DFT results

Formula & Space group & System & Method & Remark & Result \\
\hline
Ni at the coincidence interface of Cu(111) with cubic (3C) SiC(111) terminated by Si & - & one solute atom per 0.72 nm², matched at 13:9 surface cells, rotated by 13.9°, SiC strained by -1.4% and -1.4% & DFT (PBEsol) & the same calculation in r2SCAN missed its lab check; an idealized interface, with no sites tried inside the SiC; the conductor would break within itself first; includes a transfer of charge that parted faces wouldn't have & effect of solute on work of separation, per solute atom, Rice-Wang (positive = cohesion-enhancing, negative = embrittling), SiC-side fracture surface carrying the solute 0.35 eV \\
amorphous SiO2 with 4.1 OH per 100 Å² of surface & - & reaction O-H* + Ru(EtCp)2 → O-Ru(EtCp)* + EtCpH (Ru(EtCp)2 = bis(ethylcyclopentadienyl)ruthenium) at a full inhibitor layer of benzotriazole (bound by benzotriazole + OH* → C6H4N3* + H2O; 2.1 per nm²), 1.45 nm² cell & optB88-vdW//r2SCAN+rVV10 & not checked against measurements; one patch of a glass that a learned potential made; the slab has a lower form & E(adsorbed products) − E(separated reactants) 0.13 eV \\
gas-phase bond fission of MoOClBr yielding MoOCl + Br & - & - & r2SCAN-D4//ωB97X-D3(BJ) & not checked against measurements & BDE at 0 K 3.86 eV \\
molybdenum nickel boride Mo2NiB2 & Immm & r2SCAN structure, axes a < b < c & r2SCAN+SOC & - & average Fermi velocity 3.77 ×10⁵ m/s \\
an interstitial O2 molecule in amorphous In-Ga-Zn oxide (In:Ga:Zn = 4:1:1) & - & at a site beside a void where it rests at charge 0 as a triplet O2 molecule, with O bonded to In at 2.49 Å, and O bonded to no metal, Fermi level at the conduction band minimum, against O2 gas & HISS & a learned potential made the glass; not checked against measurements, and a related check on crystals missed; without dispersion; one site in one model & E_form, charge state 0 1.40 eV; E_form, charge state -2 -0.95 eV \\
low-density amorphous InGaZnO4 (4.75 g/cm³) & - & O atom (bonded to 2 In, 1 Ga and 1 Zn; 2.52 Å from the defect) at an O vacancy holding two H (charge 0; as two H on metals; the missing O was bonded to 2 In and 1 Ga; nearest metals Ga at 1.7 Å, In at 2.0 Å, In at 2.4 Å, Ga at 3.3 Å and Zn at 3.8 Å) & HSE06 on r2SCAN geometries & such values missed their lab check; a learned potential made the glass & ¹⁷O quadrupole coupling C_Q (eQV_zz/h) 4.38 MHz \\
titanium silicide TiSi & Pnma & (201) surface, outer planes as cut: Si/TiSi/Ti/Ti at depths of 0.0/0.6/1.2/1.3 Å, axes: 6.5 × 3.6 × 5.0 Å & r2SCAN+rVV10//rev-vdW-DF2 & not checked against measurements & surface formation energy 2.7 J/m^2 \\
GaN(0001), with three Cl for every four top Ga atoms & - & one impact of a neutral 25 eV Ne atom, incident along the normal, on a line that passes 1.42 Å from Cl 1.8 Å above the top and 0.16 Å from Ga 0.1 Å below the top, slab at 0 K, depths below the host's highest atom, negative above it & r2SCAN molecular dynamics & one trajectory, not a mean & E_kin of the slab at 28.7 fs 4.15 eV; E_kin of the slab at 33.6 fs 6.06 eV; E_kin of the slab at 44.5 fs 7.26 eV; E_kin of the slab at 68.6 fs 6.88 eV; E_kin of the slab at 91.6 fs 5.75 eV; E_kin of the slab at 105.5 fs 5.12 eV \\
WSi2 & I4/mmm & free-standing 0.48 nm diameter [110] nanowire, 6 atoms per repeat, as W2Si4, 300 K, current along the wire & PBEsol on rescaled r2SCAN geometries & not checked against measurements; partly reconstructed from the ideal cut; run without spin, though it may be magnetic & ballistic conductance Gb 1.71 G₀; Sharvin conductance per unit cross section GSh/A 0.748 ×10¹⁵ S/m²; ballistic G/A as a fraction of the bulk value 5.44; conductivity ratio σ/σ_bulk assuming equal, constant relaxation times 3.52 \\
first transition state in GeO2 hydrolysis in liquid water, modeled as Ge-O bond breaking in the GeCl2(OH)-OGeH3 cluster & - & 3 further explicit waters, in pure water, associative path; at this point: Ge-O forms & B3LYP-D4/C-PCM & - & germanium–oxygen separation along the bond to the leaving group 1.754 Å; imaginary frequency (absolute value) 63 1/cm; bond-forming Ge–O distance 2.552 Å; angle between the forming bond and the leaving-group bond 79 ° \\
monoclinic Ga2O3 & - & As-on-O substitution, charge +2, spin 1/2, on the O site with 3 Ga at a mean 1.91 Å, about C1 symmetry, nucleus: O with 3 Ga at 1.84 to 1.98 Å, 2.96 Å from the atom with the most spin & PBEsol on HSE06 geometries & this charge is never the stable one & Fermi contact hyperfine coupling a_iso of ¹⁷O -35.1 MHz; uniaxial hyperfine constant b of the oxygen-17 nucleus (A∥ = a + 2b) -9.98 MHz; oxygen-17 quadrupole coupling constant (QCC) 5.51 MHz; integrated spin magnetization in the atom's Voronoi volume 0.069 electrons \\
oxygen vacancy with incorporated hydrogen near the interface between amorphous Al2O3 and the amorphous In3GaZn2O8 beneath it & - & 2.6 Å into the amorphous In3GaZn2O8 from interface 1 & HISS & one site in one model; the glass itself may hold the carrier; the passivant doesn't stay bonded at the defect; includes a wider rearrangement of the stack; its depth differs with its charge; the same calculation in HSE06 missed its lab check & thermodynamic transition level ε(+3/+1) relative to the valence band maximum of amorphous In3GaZn2O8 2.97 eV \\
Al2O3 (amorphous, surface OH: 7.2 nm⁻²) & - & band of the bend of OH bonded to Al (one mode per cell) at the reacting site before the step O-H* + SiMe3(NMe2) → O-SiMe3* + HNMe2, 1.1 nm² cell & r2SCAN+rVV10 & such values missed their lab check in r2SCAN+rVV10; one small patch, and a learned potential made the glass & vibrational frequency in the harmonic approximation 674 1/cm; harmonic vibrational frequency upon H-to-D isotopic substitution 562 1/cm \\
wurtzite ZnO & - & Sn–vacancy complex (Sn_Zn–V_Zn), charge +1, spin 1/2, about C1 symmetry, nucleus: Zn with 4 O at 1.97 to 1.98 Å, 3.55 Å from the atom with the most spin & hybrid DFT (HSE06) & - & eQV_zz/h (⁶⁷Zn) -1.81 MHz; asymmetry parameter η 0.73; integrated spin magnetization in the atom's Voronoi volume -0.001 electrons; p-orbital spin population in the atom's PAW sphere -0.001 electrons; d-projected spin magnetization within the atom's PAW sphere 0.001 electrons \\
the gas-phase reaction GeMe3(NHMe) → GeMe3 + NHMe & - & - & a collision-limit estimate on PBE0-D3(BJ) & not checked against measurements & log₁₀ of the upper-bound high-pressure-limit rate coefficient in s⁻¹ at 200 °C -17.1; log₁₀ of the upper-bound high-pressure-limit rate coefficient in s⁻¹ at 300 °C -10.9; log₁₀ of the upper-bound high-pressure-limit rate coefficient in s⁻¹ at 400 °C -6.5 \\
4-atom Sb cluster on clean beta-phase Mo2N(001) & - & lowest form found, unreacted with the surface & DFT (PBEsol) & the same calculation in r2SCAN+rVV10 missed its lab check & cluster binding energy per atom vs. separated adatoms on the surface (positive = bound) -0.53 eV; energy to remove one atom from the cluster as an isolated adatom -0.29 eV; cohesive energy per atom of the adsorbed cluster, including its bonding to the surface, vs. free atoms (positive = bound) 4.39 eV; E_frag (2 + 2 atoms, fragments adsorbed) 1.30 eV \\
Si on Zr's site in a stack of orthorhombic Hf0.5Zr0.5O2 between W(001) electrodes with 6.0 more O per nm² & - & 3.5 Å from the electrode's outer plane at interface 1, in the orthorhombic Hf0.5Zr0.5O2, at a site bonded to 7 O, 7.5×10¹³ per cm² & hybrid DFT (HSE06) & one site in one model; the defect moves or rebonds away from this site; includes a wider rearrangement of the stack; a hybrid's energy for a metal is a doubtful reference; not checked against measurements & defect formation energy at the electrode's Fermi energy, with chemical potentials taken from Si and hcp Zr 3.64 eV \\
Σ9 (221)[1-10] symmetric tilt CSL boundary in a bicrystal of CsCl-type RuAl with boron in interstitial boundary sites & - & 3.75 solute atoms per nm² & DFT (r2SCAN) & - & d_min(B-Ru) 2.07 Å; d_min(B-Al) 2.21 Å; B solute Bader net charge -0.54 e; dilation normal to the GB plane relative to the clean GB 0.30 Å \\
N2 O1 Si2 & Cmc2_1 & Cu-on-Si substitution, charge 0, spin 3/2, about C1 symmetry, nucleus: Cu with 1 O at 1.81 Å and 3 N at 1.87 to 1.89 Å, part of the defect and with the most spin & hybrid DFT (HSE06) & - & integrated spin magnetization in the atom's Voronoi volume 0.940 electrons; site-projected net spin of s character (PAW sphere) -0.005 electrons; p-orbital spin population in the atom's PAW sphere 0.015 electrons; d-projected spin magnetization within the atom's PAW sphere 0.919 electrons \\
biaxially strained Cl-covered Si(001)-(2×1), ε = +1.5% & - & reaction C (second layer) + Si (top layer) → C (top layer) + Si (second layer) (direct exchange between the top two layers; the two bonded atoms swap places directly, with no adatom or vacancy to help), 2.44 nm² cell & r2SCAN+rVV10 & not checked against measurements & activation energy barrier (Ea) 2.74 eV; activation energy of the reverse reaction starting from an intermediate 1.57 eV \\
ZrO2 (polar orthorhombic, No. 29) doped with La and Ta on 12.5% and 12.5% of the cation sites respectively & - & stress-free, one quasi-random Zr24La4Ta4O64 cell, single domain, axis 1 the long one and 3 along the polarization as counted from fluorite & DFT (LDA) & not checked against measurements; functionals disagree widely & e33 piezoelectric coefficient -1.60 C/m² \\
single Mn adatom on a free-standing h-BN monolayer containing a single N vacancy & - & at the transition state for passing through & r2SCAN+rVV10 & the top is a crossing of two electronic states & structural deformation energy of the sheet 5.00 eV \\
P substituting for Al at the Σ3 (111)[1-10] symmetric tilt grain boundary in CsCl-type NiAl & - & 7.04 solute atoms per nm² & PBEsol + Landauer transport & the same calculation in r2SCAN missed its lab check on pure metals' clean boundaries; may not be converged & impurity-induced excess boundary resistance (resistance × area) 0.724 fΩ m²; areal resistance 1.40 fΩ m²; mean electron reflection probability 60.4 %; specific Landauer conductance (per unit area) 0.4301 ×10¹⁵ S/m² \\
zincblende CdS & F-43m & Ni-on-Cd substitution & r2SCAN with HSE06 band edges & such peaks were too low in GaN; this method missed its lab check on levels & photoluminescence peak energy for radiative recombination of a conduction-band electron with the defect in charge state +1 1.32 eV \\
AlF3 + SiH2Cl2 → AlClF2 + SiH2ClF (gas-phase ligand exchange) & - & - & transition-state theory with Eckart tunneling on PW6B95-D3(BJ)//ωB97X-D3(BJ) & not checked against measurements; overstated, as the saddle lies below the reactants & log10 rate constant (cm3 molecule-1 s-1, 100 °C, high-P limit) -11.7; log10 rate constant (cm3 molecule-1 s-1, 200 °C, high-P limit) -12.3; log10 rate constant (cm3 molecule-1 s-1, 300 °C, high-P limit) -12.6; log10 rate constant (cm3 molecule-1 s-1, 400 °C, high-P limit) -12.7 \\
surface reaction SiHCl3_ad → SiCl3_ad + H_ad on Si-terminated MoSi2(112) (tetragonal phase) in the presence of 12.1 coadsorbed O per nm² & - & 1.24 nm² cell & RPBE//rev-vdW-DF2 & the surface itself rearranges; the layer rearranges into a lower form than its reference; the layer has a lower arrangement that the search missed; may include a further rebuilding of the surface; only an estimate, as no saddle converged & Ea,rev (from separately adsorbed products) 1.53 eV \\
gas-phase reaction Sc(nacnac)3 → Sc(nacnac)2 + nacnac & - & nacnac: N,N'-dimethyl-2,4-pentanediiminato & a collision-limit estimate on PBE0-D3(BJ) & not checked against measurements; the functionals disagree widely & log₁₀ of the upper-bound high-pressure-limit rate coefficient in s⁻¹ at 200 °C -19.8; log₁₀ of the upper-bound high-pressure-limit rate coefficient in s⁻¹ at 300 °C -12.5; log₁₀ of the upper-bound high-pressure-limit rate coefficient in s⁻¹ at 400 °C -7.3 \\
the Ru vacancy on hcp Ru(10-12) & - & ideal cut, lowest-energy termination & DFT (r2SCAN) & not checked against measurements; uses lower magnetic states in which it wasn't relaxed & hTST prefactor for jumps across [010] 120 THz; magnitude of the imaginary frequency at the saddle point, across [010] 3.0 THz \\
gaseous Ir(CO)⁺ & - & triplet, cation of: carbonyliridium & r2SCAN-D4//ωB97X-D3(BJ) & the singlet is spin-contaminated, so the true gap is probably about twice this & ΔE_elec(singlet − triplet) 0.22 eV \\
a 4-layer stack of H-MoTe2 in AbA BaB AcA CaC stacking & - & sites lettered from the bottom, anions in capitals & HSE06 on r2SCAN+rVV10 geometries & not checked against measurements & calculated bandgap energy 1.3 eV \\
o-ZrO2:Ge (Pca2₁, 6.25% of cations) with the dopants filling successive neighbouring cation planes stacked along [010] & - & stress-free, Zr30Ge2O64 cell, uniform polarization reversal through the tetragonal structure & r2SCAN+rVV10 & - & volume per cation site at the transition state 33.91 Å3; calculated bandgap energy (at the transition state) 4.5 eV \\
wurtzite AlN with Gd on 16.7% of the cation sites & - & (0001) film at +1% biaxial strain, one quasi-random Al40Gd8N48 cell, lowest unconstrained path found for polarization reversal in 48 formula units & r2SCAN+rVV10 & not checked against measurements & switching barrier Eb 62.2 meV per formula unit \\